1. NiNbP2 (space group P63/mmc): PET-OMat-S (machine-learned potential) ΔHf -0.72 eV atom⁻¹
2. CaPt2Au4 (space group I4/mmm): DFT (r2SCAN) ΔHf -0.41 eV atom⁻¹